Formula	Symmetry	Method	Density of states at the Fermi level [per eV per atom]
AuPd$_{2}$Y$_{3}$	Cmmm	DFT-r2SCAN	0.63
MnPt$_{9}$Ti$_{2}$	P4/mmm	DFT-r2SCAN	0.58
Sc5Pt2Au	Pbam	DFT-r2SCAN	0.98
ORhSc$_{3}$	I4/mcm	DFT-r2SCAN	0.74